solid Hf(C6H10NO2)2(OtBu)2 (C6H10NO2 has SMILES CC([O-])=CC(=O)N(C)C), molecular crystal, space group C2/c, 2 formula units per primitive cell, hypothetical packing copied from the Ti analogue by r²SCAN-D4//rev-vdW-DF2 (remark: the same calculation in rev-vdW-DF2 missed its lab check on differences between like compounds; melting and decomposition are ignored; this method overstates metal-organics' vapor pressures, on average over tenfold; a very soft mode may overstate the entropy and pressure) -> log10 of the vapor pressure in Pa at 25 °C -2.3, log10 of the vapor pressure in Pa at 75 °C 1.2, log10 of the vapor pressure in Pa at 125 °C 3.7, log10 of the vapor pressure in Pa at 175 °C 5.7, sublimation point at 1 Torr 365 K
solid Hf2(C6H15NSi)2(NMe2)4 (C6H15NSi has SMILES CC(C)(C)[Si](C)(C)[N-2]), molecular crystal, space group P21/c, 2 formula units per primitive cell by rev-vdW-DF2 (remark: this method missed its lab check on differences between like compounds; melting and decomposition are ignored; this method overstates metal-organics' vapor pressures, on average over tenfold; this functional's sublimation energies depend on the pseudopotentials) -> log10 of the vapor pressure in Pa at 25 °C -6.3, log10 of the vapor pressure in Pa at 125 °C 0.4, log10 of the vapor pressure in Pa at 175 °C 2.6, log10 of the vapor pressure in Pa at 225 °C 4.3, sublimation point at 1 Torr 437 K